Q: What does HSE12 give for a neutral vacant Mn site (6-fold site) in CaMn7O12 in No. 204 (40-atom cell) (remark: not the ground state)?
A: The total spin moment ms of the cell is 47 Bohr magnetons and the largest atomic spin magnetic moment is 3.534 Bohr magnetons.

Task: estimate the SCAN+rVV10 result for a (0001)-oriented slab of Rh2In3 (about 11 Å thick).
Answer: work function Φ 4.54 eV

Task: estimate the SevenNet-l3i5 (machine-learned potential) result for Cs3F2Cl in No. 164.
Answer: lowest q = 0 optical phonon frequency ν_opt (minus sign if imaginary) 32.14 1/cm

Q: What does DFT (PBEsol) give for CoNi3Cu2 in Pmn21?
A: The atomic volume is 10.7 Å³ per atom.

Task: estimate the hybrid DFT (HSE06) result for KZnP in No. 187.
Answer: computed electronic band gap 1.51 eV

Task: estimate the hybrid DFT (HSE06) result for a NbRuRhAl(110) slab in No. 99 (4.2 Å film).
Answer: computed electronic band gap 0.00 eV

Task: estimate the r2SCAN0 result for Cs2RuF2I4 in No. 139.
Answer: computed electronic band gap 2.50 eV

Task: estimate the SCAN+rVV10 result for ScPd6Ge2 in No. 189.
Answer: atomic volume 15.1 Å³ per atom

Task: estimate the SevenNet-l3i5 (machine-learned potential) result for Co4Cu in No. 87.
Answer: E_form 0.07 eV per atom

Q: What does hybrid DFT (HSE06) give for a neutral native F interstitial in Na3GaF6 in No. 148 (30-atom cell, from the pure elements) (remark: doubtful: it includes the strain energy of another functional's geometry)?
A: The E_form is 1.08 eV.

Q: What does DFT (PBEsol) give for an InAl3PAs3(11-20) slab in No. 156 (6.1 Å film)?
A: The surface energy per unit area is 0.71 J m⁻².

Task: estimate the r2SCAN+D3(BJ)-ATM result for NbTe2 in Cm.
Answer: N(E) within ~0.4 eV of EF 0.751 states/eV per atom